Relaxed structures from a DFT study of interstitial Ag in HfZrO4 (P-1)

They can include metastable forms and reference structures, such as a clean host or a free molecule. Learned potentials proposed many of the starting structures, and made any amorphous part.

A periodic cell (AgHf12O48Zr12, charge +2, net moment 1 μB), relaxed in HSE06:
73
Lattice="-6.0065 5.1987 -5.2178 -6.0416 -5.2094 -5.2139 -3.3502 0.0228 10.493" pbc="T T T"
O -8.577 -0.862 -7.055
Zr -10.325 0.126 -6.714
Hf -7.439 -2.383 -6.365
Hf -7.079 2.801 -6.105
O -8.958 1.658 -5.974
O -10.931 -1.287 -5.296
O -6.378 -3.977 -5.179
O -11.345 1.26 -5.111
O -6.173 1.264 -5.037
O -8.1 -1.751 -4.413
O -8.027 3.432 -4.359
Hf -9.83 -2.821 -4.088
Hf -9.814 2.394 -4.097
Zr -12.043 -0.219 -3.668
Zr -6.953 -0.218 -3.67
O -8.641 0.879 -3.39
O -5.365 -1.363 -2.756
O -10.468 -1.342 -2.695
O -5.313 3.841 -2.666
O -5.846 -3.867 -2.521
O -5.792 1.336 -2.453
O -10.947 1.357 -2.464
O -7.647 -0.86 -1.777
O -12.761 -0.849 -1.754
O -7.625 4.336 -1.754
O -2.425 -0.838 -1.701
Zr -14.475 0.227 -1.513
Zr -9.369 0.225 -1.485
Zr -4.261 0.24 -1.475
Hf -6.475 -2.389 -1.08
Hf -6.474 2.794 -1.041
O -8.192 -3.457 -0.789
O -8.204 1.741 -0.758
O -3.095 1.754 -0.81
O -10.016 -1.25 -0.084
O -4.859 -1.288 -0.118
O -10.523 1.297 0.183
O -5.366 1.259 0.15
O -7.177 -1.732 0.824
O -12.286 -1.746 0.877
O -7.19 3.466 0.855
Hf -8.907 -2.785 1.107
Hf -8.907 2.398 1.146
Zr -11.12 -0.231 1.54
Zr -6.012 -0.215 1.551
Zr -0.906 -0.217 1.579
O -7.757 -4.327 1.82
O -12.958 0.844 1.765
O -7.735 0.869 1.843
O -2.62 0.859 1.821
O -9.59 -1.327 2.519
O -4.435 -1.348 2.53
O -9.535 3.877 2.587
O -10.069 -3.832 2.732
Ag -12.367 2.613 2.669
O -10.017 1.372 2.821
O -4.914 1.351 2.761
O -6.74 -0.869 3.457
Zr -8.429 0.228 3.736
Zr -3.339 0.228 3.735
Hf -5.568 -2.385 4.163
Hf -5.552 2.83 4.154
O -7.355 -3.421 4.424
O -7.282 1.761 4.478
O -9.209 -1.255 5.103
O -4.037 -1.251 5.177
O -9.004 3.987 5.246
O -4.45 1.296 5.361
O -6.424 -1.649 6.04
Hf -8.302 -2.791 6.172
Hf -7.943 2.393 6.431
Zr -5.057 -0.116 6.781
O -6.805 0.871 7.121

A periodic cell (AgHf12O48Zr12, charge +1), relaxed in HSE06 with forces of up to 0.19 eV/Å left:
73
Lattice="-6.0065 5.1987 -5.2178 -6.0416 -5.2094 -5.2139 -3.3502 0.0228 10.493" pbc="T T T"
O -8.553 -0.871 -7.065
Zr -10.282 0.18 -6.732
Hf -7.406 -2.397 -6.351
Hf -7.207 2.841 -6.12
O -9.008 1.697 -5.999
O -10.913 -1.274 -5.317
O -6.34 -3.95 -5.148
O -11.367 1.26 -5.101
O -6.212 1.268 -5.05
O -8.108 -1.739 -4.421
O -8.058 3.464 -4.349
Hf -9.822 -2.825 -4.105
Hf -9.819 2.374 -4.12
Zr -12.03 -0.223 -3.673
Zr -6.942 -0.221 -3.679
O -8.636 0.88 -3.385
O -10.468 -1.352 -2.709
O -5.358 -1.358 -2.749
O -5.323 3.816 -2.673
O -5.841 -3.856 -2.499
O -5.797 1.316 -2.464
O -10.945 1.351 -2.469
O -7.66 -0.876 -1.788
O -2.461 -0.871 -1.752
O -7.618 4.33 -1.758
O -12.76 -0.87 -1.748
Zr -14.47 0.227 -1.49
Zr -9.373 0.224 -1.49
Zr -4.221 0.204 -1.502
Hf -6.469 -2.385 -1.087
Hf -6.442 2.792 -1.061
O -8.182 -3.478 -0.784
O -8.188 1.733 -0.765
O -3.067 1.739 -0.799
O -10.028 -1.286 -0.108
O -4.878 -1.285 -0.114
O -5.351 1.265 0.134
O -10.514 1.259 0.179
O -12.29 -1.827 0.849
O -7.2 -1.726 0.797
O -7.174 3.467 0.84
Hf -8.906 -2.814 1.107
Hf -8.884 2.399 1.135
Zr -11.161 -0.325 1.503
Zr -6.012 -0.221 1.521
Zr -0.87 -0.204 1.582
O -13.075 0.66 1.689
O -7.737 -4.323 1.837
O -7.719 0.88 1.829
O -2.598 0.871 1.826
Ag -11.85 2.341 2.203
O -9.592 -1.349 2.499
O -4.437 -1.348 2.513
O -9.512 3.891 2.572
O -10.059 -3.844 2.747
O -4.909 1.332 2.746
O -9.974 1.371 2.824
O -6.771 -0.9 3.372
Zr -8.442 0.22 3.728
Zr -3.329 0.216 3.725
Hf -5.579 -2.353 4.132
Hf -5.553 2.792 4.129
O -7.324 -3.428 4.442
O -7.278 1.716 4.473
O -9.2 -1.258 5.108
O -4.027 -1.278 5.158
O -9.045 3.982 5.234
O -4.441 1.271 5.355
O -6.484 -1.5 5.91
Hf -8.227 -2.773 6.242
Hf -7.997 2.371 6.413
Zr -5.085 -0.145 6.789
O -6.803 0.907 7.13

A periodic cell (AgHf12O48Zr12, net moment 1 μB), relaxed in HSE06 with forces of up to 0.24 eV/Å left:
73
Lattice="-6.0065 5.1987 -5.2178 -6.0416 -5.2094 -5.2139 -3.3502 0.0228 10.493" pbc="T T T"
O -8.548 -0.858 -7.055
Zr -10.287 0.188 -6.732
Hf -7.409 -2.403 -6.357
Hf -7.217 2.827 -6.176
O -9.025 1.701 -6.005
O -10.918 -1.267 -5.31
O -6.347 -3.95 -5.144
O -11.374 1.262 -5.102
O -6.211 1.264 -5.046
O -8.109 -1.741 -4.409
O -8.054 3.444 -4.354
Hf -9.822 -2.822 -4.102
Hf -9.814 2.377 -4.125
Zr -12.033 -0.227 -3.663
Zr -6.941 -0.215 -3.682
O -8.641 0.874 -3.387
O -10.457 -1.355 -2.703
O -5.358 -1.351 -2.75
O -5.322 3.822 -2.668
O -5.849 -3.856 -2.501
O -5.817 1.329 -2.463
O -10.942 1.356 -2.476
O -7.658 -0.87 -1.784
O -7.623 4.33 -1.762
O -12.726 -0.856 -1.728
O -2.436 -0.78 -1.673
Zr -14.478 0.215 -1.469
Zr -9.375 0.224 -1.486
Zr -4.22 0.216 -1.502
Hf -6.475 -2.388 -1.091
Hf -6.453 2.798 -1.052
O -8.184 -3.486 -0.793
O -8.193 1.735 -0.761
O -3.088 1.78 -0.803
O -10.019 -1.294 -0.101
O -4.883 -1.287 -0.12
O -5.352 1.27 0.13
O -10.511 1.235 0.155
O -7.21 -1.735 0.784
O -7.185 3.47 0.846
O -12.283 -1.823 0.869
Hf -8.919 -2.838 1.11
Hf -8.921 2.401 1.158
Zr -11.149 -0.313 1.517
Zr -6.019 -0.226 1.502
Zr -0.878 -0.221 1.566
O -13.068 0.681 1.702
O -7.725 -4.321 1.843
O -7.701 0.885 1.821
O -2.607 0.863 1.813
Ag -11.836 2.373 2.123
O -9.593 -1.367 2.499
O -4.431 -1.345 2.506
O -9.39 3.904 2.62
O -4.913 1.333 2.746
O -10.048 -3.847 2.755
O -9.91 1.306 2.838
O -6.772 -0.925 3.318
Zr -8.414 0.208 3.747
Zr -3.342 0.21 3.726
Hf -5.587 -2.349 4.133
Hf -5.543 2.789 4.148
O -7.317 -3.433 4.445
O -7.265 1.718 4.482
O -9.229 -1.261 5.104
O -4.026 -1.291 5.143
O -9.046 3.976 5.244
O -4.436 1.249 5.354
O -6.582 -1.434 5.822
Hf -8.228 -2.761 6.23
Hf -8.003 2.373 6.413
Zr -5.098 -0.218 6.835
O -6.821 0.904 7.139

A periodic cell (AgHf12O48Zr12, charge -1), relaxed in HSE06 with forces of up to 0.20 eV/Å left:
73
Lattice="-6.0065 5.1987 -5.2178 -6.0416 -5.2094 -5.2139 -3.3502 0.0228 10.493" pbc="T T T"
O -8.563 -0.911 -7.023
Zr -10.267 0.171 -6.693
Hf -7.48 -2.46 -6.327
Hf -7.36 2.806 -6.302
O -9.12 1.744 -6.033
O -10.918 -1.294 -5.29
O -6.417 1.312 -5.167
O -11.39 1.266 -5.059
O -6.263 -4.001 -5.042
O -8.158 -1.716 -4.396
O -8.143 3.505 -4.426
Hf -4.719 -2.979 -4.071
Hf -9.827 2.391 -4.103
Hf -9.824 -2.847 -4.018
Zr -12.048 -0.216 -3.667
Zr -6.893 -0.224 -3.719
Zr -6.901 4.923 -3.652
O -8.62 0.893 -3.396
O -5.384 -1.485 -2.683
O -10.469 -1.338 -2.671
O -5.353 3.798 -2.689
O -10.937 1.359 -2.452
O -5.84 -3.938 -2.432
O -5.807 1.306 -2.449
O -7.643 -0.877 -1.784
O -2.542 -0.852 -1.84
O -12.729 -0.814 -1.775
O -7.653 4.288 -1.748
Zr -9.345 0.219 -1.499
Zr -4.208 0.287 -1.505
Zr -14.448 0.19 -1.407
Hf -6.455 -2.392 -1.055
Hf -6.443 2.797 -1.046
O -8.176 1.735 -0.759
O -8.18 -3.467 -0.736
O -2.989 1.561 -0.517
O -9.994 -1.266 -0.084
O -4.899 -1.246 -0.076
O -10.468 1.242 0.13
O -5.379 1.286 0.178
O -12.373 -1.626 0.745
O -7.193 -1.716 0.846
O -7.197 3.471 0.856
Hf -8.899 -2.783 1.149
Hf -8.935 2.397 1.126
Zr -11.154 -0.235 1.541
Zr -6.019 -0.214 1.582
O -7.739 -4.324 1.843
O -7.76 0.869 1.832
O -12.928 0.771 1.877
O -2.571 0.895 1.946
O -9.612 -1.325 2.502
O -4.451 -1.335 2.551
O -9.518 3.875 2.585
O -10.1 1.384 2.727
O -9.931 -3.861 2.846
O -4.921 1.334 2.797
O -6.788 -0.891 3.485
Zr -8.548 0.266 3.715
Zr -3.328 0.231 3.778
Hf -5.56 -2.397 4.207
Hf -5.557 2.853 4.161
O -7.356 1.906 4.324
O -7.296 -3.472 4.505
O -9.288 -1.348 5.078
O -3.994 -1.233 5.182
O -9.144 3.937 5.184
O -4.453 1.321 5.417
Ag -7.42 -0.326 6.026
O -6.132 -1.997 6.218
Hf -7.962 2.331 6.347
Zr -4.987 -0.089 6.918
O -6.424 1.544 7.549

A periodic cell (AgHf12O48Zr12, charge -2, net moment 1 μB), relaxed in HSE06:
73
Lattice="-6.0065 5.1987 -5.2178 -6.0416 -5.2094 -5.2139 -3.3502 0.0228 10.493" pbc="T T T"
O -8.513 -0.824 -6.989
Zr -10.204 0.278 -6.803
Hf -7.517 2.751 -6.374
Hf -7.367 -2.389 -6.321
O -9.031 1.559 -5.739
O -10.944 -1.236 -5.325
O -6.455 -3.887 -5.186
O -6.265 1.205 -5.072
O -11.432 1.311 -5.07
O -8.155 -1.704 -4.415
O -8.171 3.508 -4.426
Hf -9.854 -2.787 -4.134
Hf -9.829 2.368 -4.053
Zr -6.94 -0.258 -3.673
Zr -12.065 -0.198 -3.683
O -8.615 0.908 -3.287
O -5.382 -1.373 -2.704
O -10.487 -1.317 -2.702
O -5.396 3.733 -2.721
O -5.848 -3.871 -2.491
O -10.965 1.346 -2.454
O -5.844 1.292 -2.461
O -12.822 -0.89 -1.791
O -7.682 -0.894 -1.762
O -2.55 -0.854 -1.828
O -7.644 4.342 -1.817
Zr -9.374 0.237 -1.458
Zr -4.259 0.212 -1.505
Hf -6.468 -2.398 -1.073
Hf -6.458 2.836 -1.082
O -8.21 -3.449 -0.792
O -8.177 1.745 -0.764
O -3.113 1.782 -0.847
O -4.908 -1.264 -0.105
O -10.036 -1.235 -0.075
O -5.381 1.293 0.128
O -10.511 1.359 0.149
O -7.228 -1.712 0.83
Ag -13.448 -0.231 0.79
O -7.207 3.509 0.808
O -12.203 -1.981 0.943
Hf -8.967 -2.781 1.105
Hf -8.913 2.421 1.114
Zr -6.042 -0.192 1.52
Zr -0.885 -0.207 1.455
Zr -11.058 -0.069 1.69
O -7.791 -4.309 1.799
O -7.726 0.906 1.811
O -2.622 0.908 1.784
O -12.429 1.677 2.359
O -4.462 -1.317 2.516
O -9.631 3.889 2.457
O -9.52 -1.329 2.581
O -10.142 -3.802 2.696
O -4.923 1.388 2.732
O -9.914 1.374 2.826
O -6.716 -0.782 3.406
Zr -8.584 -4.951 3.69
Zr -3.334 0.245 3.688
Zr -8.448 0.206 3.777
Hf -5.593 -2.332 4.135
Hf -5.565 2.83 4.175
O -7.384 -3.272 4.305
O -7.295 1.744 4.46
O -9.301 3.838 5.045
O -3.985 -1.233 5.099
O -9.163 -1.257 5.179
O -4.459 1.271 5.315
O -6.37 -1.565 5.921
Hf -7.98 -2.826 6.33
Hf -8.078 2.288 6.363
Zr -5.147 -0.189 6.724
O -6.929 0.815 7.064

A periodic cell (AgHf12O48Zr12, charge -3), relaxed in HSE06:
73
Lattice="-6.0065 5.1987 -5.2178 -6.0416 -5.2094 -5.2139 -3.3502 0.0228 10.493" pbc="T T T"
O -8.567 -0.842 -7.019
Zr -10.277 0.212 -6.709
Hf -7.628 -2.518 -6.386
Hf -7.319 2.786 -6.311
O -9.142 1.789 -6.054
O -10.917 -1.287 -5.303
O -6.488 1.284 -5.181
O -6.261 -4.055 -5.051
O -11.392 1.268 -5.061
O -8.213 -1.724 -4.428
O -8.13 3.502 -4.397
Hf -9.814 2.399 -4.114
Hf -9.836 -2.871 -4.011
Zr -6.849 -0.259 -3.785
Zr -12.05 -0.224 -3.671
O -8.625 0.893 -3.414
O -5.358 -1.479 -2.684
O -10.477 -1.348 -2.676
O -5.36 3.836 -2.672
O -5.81 1.329 -2.469
O -10.931 1.355 -2.466
O -5.862 -3.907 -2.436
O -7.639 -0.899 -1.812
O -12.721 -0.823 -1.78
O -2.409 -0.817 -1.769
O -7.655 4.28 -1.727
Zr -4.134 0.248 -1.611
Zr -9.329 0.211 -1.529
Zr -14.464 0.168 -1.401
Hf -6.447 -2.373 -1.057
Hf -6.431 2.781 -1.044
O -8.163 1.712 -0.762
O -8.168 -3.472 -0.717
O -2.974 1.433 -0.414
O -9.999 -1.268 -0.107
O -4.906 -1.24 -0.08
O -10.458 1.242 0.109
O -5.411 1.312 0.199
O -12.384 -1.588 0.735
O -7.201 -1.708 0.853
O -7.192 3.464 0.858
Hf -8.924 2.369 1.14
Hf -8.903 -2.789 1.152
Zr -11.167 -0.194 1.522
Zr -0.903 -0.262 1.569
Zr -6.028 -0.2 1.58
O -7.732 -4.333 1.836
O -12.963 0.798 1.853
O -7.764 0.865 1.855
O -2.565 0.912 2.009
O -9.66 -1.334 2.453
O -4.449 -1.332 2.55
O -9.404 3.797 2.64
O -10.145 1.365 2.7
O -4.929 1.325 2.811
O -9.899 -3.838 2.858
O -6.777 -0.888 3.49
Zr -8.617 0.181 3.76
Zr -3.324 0.226 3.808
Hf -5.574 -2.396 4.202
Hf -5.577 2.841 4.174
O -7.342 1.865 4.39
O -7.293 -3.492 4.454
O -9.374 -1.471 5.009
O -3.981 -1.256 5.186
O -9.121 3.901 5.222
O -4.452 1.33 5.412
O -6.188 -2.015 6.15
Ag -7.337 -0.156 6.053
Hf -8.086 -2.891 6.344
Hf -7.948 2.379 6.384
Zr -4.917 -0.111 6.929
O -6.399 1.796 7.727

A periodic cell (AgHf12O48Zr12, charge +3), relaxed in DD-RSH-CAM with forces of up to 0.11 eV/Å left:
73
Lattice="-6.0065 5.1987 -5.2178 -6.0416 -5.2094 -5.2139 -3.3502 0.0228 10.493" pbc="T T T"
O -8.599 -0.879 -7.075
Zr -10.348 0.09 -6.709
Hf -7.455 -2.389 -6.364
O -8.966 1.71 -6.082
O -10.951 -1.302 -5.3
O -6.384 -3.983 -5.177
O -11.303 1.259 -5.11
O -6.164 1.268 -5.035
O -8.118 -1.738 -4.442
O -8.042 3.447 -4.419
Hf -5.002 -2.812 -4.313
Hf -9.83 -2.828 -4.087
Hf -9.821 2.426 -4.095
Zr -12.043 -0.221 -3.67
Zr -6.972 -0.217 -3.68
O -8.641 0.901 -3.419
O -5.392 -1.365 -2.759
O -10.481 -1.34 -2.705
O -5.323 3.854 -2.672
O -5.836 -3.882 -2.523
O -5.783 1.337 -2.45
O -10.931 1.358 -2.453
O -12.771 -0.866 -1.78
O -7.668 -0.879 -1.813
O -2.485 -0.941 -1.772
O -7.655 4.298 -1.791
Zr -14.454 0.235 -1.51
Zr -9.365 0.219 -1.495
Zr -4.297 0.249 -1.477
Hf -6.485 -2.389 -1.083
Hf -6.492 2.79 -1.039
O -8.168 -3.488 -0.761
O -3.078 1.702 -0.792
O -8.199 1.714 -0.737
O -4.872 -1.287 -0.13
O -10.017 -1.247 -0.093
O -10.51 1.296 0.194
O -5.364 1.256 0.159
O -7.183 -1.705 0.804
O -7.213 3.497 0.829
O -12.303 -1.695 0.858
Hf -8.889 -2.781 1.105
Hf -8.897 2.398 1.149
Zr -11.085 -0.241 1.542
Zr -6.017 -0.21 1.561
Zr -0.927 -0.226 1.576
O -12.897 0.947 1.836
O -2.609 0.877 1.849
O -7.728 -4.29 1.857
O -7.714 0.887 1.878
O -9.598 -1.327 2.517
O -4.451 -1.349 2.519
O -9.544 3.892 2.59
O -10.059 -3.845 2.738
Ag -12.368 2.614 2.67
O -4.901 1.349 2.771
O -9.99 1.375 2.825
O -6.739 -0.89 3.486
Zr -8.41 0.227 3.746
Zr -3.338 0.23 3.736
Hf -5.561 -2.416 4.161
Hf -5.551 2.837 4.153
Hf -10.379 2.822 4.379
O -7.341 -3.435 4.483
O -7.265 1.75 4.506
O -9.218 -1.258 5.102
O -4.078 -1.25 5.177
O -8.997 3.993 5.244
O -4.431 1.312 5.366
O -6.416 -1.702 6.148
Hf -7.928 2.398 6.43
Zr -5.034 -0.081 6.775
O -6.783 0.887 7.14

A periodic cell (AgHf12O48Zr12, charge +2, net moment 1 μB), relaxed in DD-RSH-CAM with forces of up to 0.12 eV/Å left:
73
Lattice="-6.0065 5.1987 -5.2178 -6.0416 -5.2094 -5.2139 -3.3502 0.0228 10.493" pbc="T T T"
O -8.593 -0.886 -7.077
Zr -10.323 0.123 -6.718
Hf -7.443 -2.385 -6.365
Hf -7.085 2.801 -6.107
O -8.961 1.657 -5.981
O -10.944 -1.288 -5.306
O -6.366 -3.972 -5.171
O -11.333 1.258 -5.103
O -6.169 1.272 -5.031
O -8.115 -1.725 -4.436
O -8.039 3.453 -4.383
Hf -9.825 -2.819 -4.086
Hf -9.812 2.395 -4.102
Zr -12.048 -0.221 -3.668
Zr -6.956 -0.219 -3.671
O -8.623 0.903 -3.372
O -5.377 -1.362 -2.765
O -10.483 -1.339 -2.704
O -5.326 3.845 -2.671
O -5.836 -3.873 -2.515
O -10.931 1.355 -2.455
O -5.775 1.333 -2.443
O -12.779 -0.873 -1.778
O -7.665 -0.884 -1.804
O -7.643 4.311 -1.779
O -2.435 -0.848 -1.719
Zr -14.471 0.227 -1.514
Zr -9.364 0.226 -1.486
Zr -4.254 0.243 -1.47
Hf -6.476 -2.388 -1.084
Hf -6.48 2.793 -1.042
O -8.175 -3.48 -0.765
O -3.082 1.736 -0.786
O -8.19 1.716 -0.733
O -10.028 -1.253 -0.094
O -4.872 -1.287 -0.128
O -10.51 1.296 0.193
O -5.354 1.262 0.16
O -7.192 -1.706 0.799
O -7.206 3.489 0.832
O -12.299 -1.728 0.852
Hf -8.902 -2.784 1.108
Hf -8.905 2.398 1.15
Zr -11.128 -0.235 1.536
Zr -6.017 -0.216 1.552
Zr -0.91 -0.217 1.58
O -7.739 -4.302 1.845
O -12.948 0.855 1.784
O -2.602 0.883 1.845
O -7.717 0.893 1.87
O -9.606 -1.324 2.509
O -4.451 -1.346 2.521
O -9.546 3.882 2.581
O -10.056 -3.835 2.737
Ag -12.367 2.614 2.669
O -4.899 1.348 2.77
O -10.006 1.372 2.831
O -6.758 -0.893 3.438
Zr -8.426 0.229 3.737
Zr -3.333 0.23 3.735
Hf -5.57 -2.386 4.167
Hf -5.557 2.828 4.152
O -7.343 -3.442 4.448
O -7.268 1.735 4.502
O -9.213 -1.263 5.097
O -4.049 -1.249 5.17
O -9.015 3.982 5.238
O -4.437 1.297 5.371
O -6.421 -1.648 6.047
Hf -8.297 -2.791 6.174
Hf -7.938 2.394 6.431
Zr -5.059 -0.114 6.784
O -6.789 0.895 7.143

A periodic cell (AgHf12O48Zr12, charge +1), relaxed in DD-RSH-CAM:
73
Lattice="-6.0065 5.1987 -5.2178 -6.0416 -5.2094 -5.2139 -3.3502 0.0228 10.493" pbc="T T T"
O -8.564 -0.899 -7.084
Zr -10.274 0.176 -6.732
Hf -7.41 -2.401 -6.347
Hf -7.211 2.841 -6.114
O -9.003 1.68 -5.985
O -10.926 -1.277 -5.326
O -6.327 -3.943 -5.138
O -11.355 1.26 -5.092
O -6.206 1.274 -5.039
O -8.122 -1.715 -4.443
O -8.073 3.487 -4.371
Hf -9.816 -2.826 -4.107
Hf -9.815 2.376 -4.122
Zr -12.038 -0.223 -3.676
Zr -6.952 -0.221 -3.68
O -8.621 0.904 -3.361
O -5.376 -1.358 -2.76
O -10.485 -1.351 -2.718
O -5.339 3.819 -2.679
O -5.831 -3.861 -2.49
O -10.929 1.346 -2.461
O -5.778 1.312 -2.456
O -12.78 -0.894 -1.776
O -7.678 -0.9 -1.816
O -2.475 -0.894 -1.782
O -7.635 4.307 -1.784
Zr -14.467 0.226 -1.489
Zr -9.366 0.224 -1.488
Zr -4.212 0.203 -1.496
Hf -6.476 -2.385 -1.086
Hf -6.447 2.792 -1.06
O -8.168 -3.501 -0.762
O -3.05 1.714 -0.776
O -8.174 1.708 -0.742
O -10.043 -1.286 -0.116
O -4.892 -1.288 -0.125
O -5.339 1.268 0.142
O -10.501 1.263 0.195
O -12.306 -1.805 0.826
O -7.217 -1.7 0.774
O -7.188 3.49 0.817
Hf -8.901 -2.813 1.104
Hf -8.877 2.398 1.134
Zr -11.171 -0.327 1.498
Zr -6.017 -0.222 1.517
Zr -0.876 -0.205 1.578
O -13.06 0.677 1.717
O -7.723 -4.299 1.861
O -7.698 0.906 1.858
O -2.582 0.896 1.852
Ag -11.834 2.358 2.203
O -9.609 -1.347 2.491
O -4.454 -1.344 2.506
O -9.53 3.896 2.56
O -10.045 -3.847 2.751
O -4.894 1.332 2.756
O -9.955 1.374 2.837
O -6.788 -0.923 3.348
Zr -8.433 0.221 3.732
Zr -3.322 0.216 3.726
Hf -5.586 -2.352 4.132
Hf -5.562 2.794 4.132
O -7.312 -3.447 4.461
O -7.265 1.69 4.497
O -9.204 -1.264 5.104
O -4.039 -1.278 5.149
O -9.058 3.979 5.225
O -4.43 1.274 5.362
O -6.48 -1.496 5.899
Hf -8.218 -2.778 6.24
Hf -7.992 2.376 6.412
Zr -5.092 -0.137 6.783
O -6.791 0.929 7.15

A periodic cell (AgHf12O48Zr12, net moment 1 μB), relaxed in DD-RSH-CAM:
73
Lattice="-6.0065 5.1987 -5.2178 -6.0416 -5.2094 -5.2139 -3.3502 0.0228 10.493" pbc="T T T"
O -8.562 -0.887 -7.074
Zr -10.281 0.184 -6.732
Hf -7.414 -2.406 -6.357
Hf -7.222 2.828 -6.17
O -9.018 1.688 -5.999
O -10.932 -1.27 -5.318
O -6.333 -3.945 -5.136
O -11.36 1.262 -5.094
O -6.204 1.27 -5.037
O -8.122 -1.718 -4.431
O -8.067 3.466 -4.375
Hf -9.816 -2.822 -4.104
Hf -9.81 2.379 -4.128
Zr -12.042 -0.225 -3.665
Zr -6.951 -0.214 -3.683
O -8.626 0.899 -3.366
O -5.376 -1.352 -2.76
O -10.473 -1.352 -2.714
O -5.339 3.824 -2.672
O -5.838 -3.861 -2.492
O -5.802 1.326 -2.453
O -10.925 1.352 -2.468
O -12.742 -0.878 -1.753
O -7.675 -0.896 -1.814
O -7.64 4.305 -1.788
O -2.447 -0.8 -1.7
Zr -14.473 0.213 -1.473
Zr -9.368 0.225 -1.485
Zr -4.212 0.219 -1.496
Hf -6.48 -2.388 -1.089
Hf -6.461 2.797 -1.047
O -8.166 -3.511 -0.771
O -3.071 1.754 -0.779
O -8.179 1.709 -0.737
O -10.035 -1.296 -0.111
O -4.897 -1.287 -0.13
O -5.341 1.273 0.139
O -10.496 1.23 0.17
O -12.301 -1.804 0.844
O -7.228 -1.707 0.758
O -7.199 3.496 0.825
Hf -8.913 -2.839 1.107
Hf -8.913 2.403 1.157
Zr -11.157 -0.326 1.512
Zr -6.028 -0.225 1.5
Zr -0.884 -0.221 1.566
O -13.052 0.695 1.73
O -2.59 0.886 1.839
O -7.708 -4.294 1.867
O -7.682 0.913 1.853
Ag -11.818 2.386 2.114
O -9.611 -1.367 2.489
O -4.45 -1.339 2.497
O -9.401 3.914 2.618
O -10.03 -3.847 2.762
O -9.901 1.309 2.85
O -4.897 1.333 2.755
O -6.792 -0.951 3.296
Zr -3.335 0.211 3.729
Zr -8.405 0.208 3.75
Hf -5.595 -2.347 4.13
Hf -5.55 2.789 4.147
O -7.302 -3.454 4.472
O -7.254 1.694 4.505
O -9.232 -1.268 5.098
O -4.038 -1.294 5.134
O -9.059 3.973 5.238
O -4.42 1.255 5.356
O -6.582 -1.43 5.813
Hf -8.222 -2.764 6.229
Hf -7.998 2.375 6.416
Zr -5.101 -0.204 6.829
O -6.814 0.922 7.158

A periodic cell (AgHf12O48Zr12, charge -1), relaxed in DD-RSH-CAM with forces of up to 0.13 eV/Å left:
73
Lattice="-6.0065 5.1987 -5.2178 -6.0416 -5.2094 -5.2139 -3.3502 0.0228 10.493" pbc="T T T"
O -8.571 -0.926 -7.043
Zr -10.256 0.171 -6.685
Hf -7.486 -2.459 -6.328
Hf -7.362 2.807 -6.297
O -9.107 1.727 -6.011
O -10.933 -1.292 -5.299
O -6.409 1.323 -5.162
O -6.249 -4.006 -5.032
O -11.378 1.27 -5.047
O -8.175 -1.693 -4.423
O -8.155 3.526 -4.445
Hf -4.713 -2.99 -4.071
Hf -9.821 2.394 -4.104
Hf -9.815 -2.843 -4.018
Zr -12.057 -0.214 -3.667
Zr -6.901 -0.225 -3.724
Zr -6.911 4.925 -3.656
O -8.605 0.917 -3.373
O -5.408 -1.495 -2.7
O -10.485 -1.334 -2.678
O -5.369 3.801 -2.695
O -5.822 -3.947 -2.422
O -5.787 1.305 -2.433
O -10.917 1.355 -2.443
O -2.552 -0.863 -1.862
O -7.66 -0.903 -1.811
O -12.749 -0.839 -1.797
O -7.673 4.26 -1.778
Zr -9.335 0.218 -1.497
Zr -4.196 0.288 -1.491
Zr -14.445 0.19 -1.406
Hf -6.459 -2.39 -1.057
Hf -6.45 2.798 -1.044
O -8.163 -3.493 -0.713
O -8.16 1.71 -0.736
O -2.973 1.545 -0.502
O -10.009 -1.27 -0.094
O -4.912 -1.247 -0.086
O -10.454 1.243 0.135
O -5.363 1.295 0.19
O -12.377 -1.618 0.74
O -7.209 -1.689 0.822
O -7.214 3.497 0.832
Hf -8.891 -2.783 1.145
Hf -8.932 2.397 1.123
Zr -11.159 -0.231 1.537
Zr -6.026 -0.213 1.579
O -7.721 -4.295 1.871
O -12.912 0.787 1.903
O -7.746 0.891 1.855
O -2.556 0.92 1.969
O -9.626 -1.324 2.488
O -4.47 -1.334 2.542
O -9.534 3.883 2.576
O -10.084 1.384 2.734
O -9.93 -3.867 2.846
O -4.902 1.335 2.806
O -6.798 -0.904 3.472
Zr -8.543 0.271 3.714
Zr -3.32 0.229 3.779
Hf -5.566 -2.4 4.21
Hf -5.564 2.855 4.161
O -7.348 1.897 4.342
O -7.283 -3.502 4.521
O -9.293 -1.338 5.067
O -4.002 -1.237 5.171
O -9.155 3.937 5.176
O -4.44 1.321 5.427
Ag -7.434 -0.325 6.031
O -6.139 -1.999 6.196
Hf -7.955 2.332 6.352
Zr -4.997 -0.09 6.916
O -6.422 1.544 7.563
